DFT results

Q: What does PBEsol give for the band of the bend of SiH bonded to three Si (8 modes per cell) at the reacting site after the step Si-H* + MoCl5 → Si-MoCl4* + HCl on Si(100)-(2×1):H with one H bonded to each Si of every dimer (1.2 nm² surface cell) (remark: not checked against measurements; the product may have lower forms)?
A: The infrared intensity I⊥ (per cell, field perpendicular to the surface plane) is 1.1 km/mol.